Computed values

At the r2SCAN+rVV10 level, As substituting for Ti in tetragonal PbTiO3 (P4mm) (1 in 8) shows a substitutional energy of 7.47 eV. According to DFT (LDA), a neutral vacancy on the Cu sublattice (6-fold site) in GaCu4Y (No. 65) (pure-element reservoirs, 36-atom supercell) (remark: doubtful: it includes the strain energy of another functional's geometry) has an energy of formation of 1.32 eV. According to DFT-PBEsol, a Cd dopant on a Zn site (6-fold site) in Zn3NiZr (No. 2) (1 out of 18) has an average DOS within approximately ±0.4 eV of the Fermi level of 0.553 states/eV per atom. At the DFT-PBEsol level, the (110) surface of MgCdTe2 (Pmn21) (11.9 Å film) shows an ionization potential of 5.59 eV.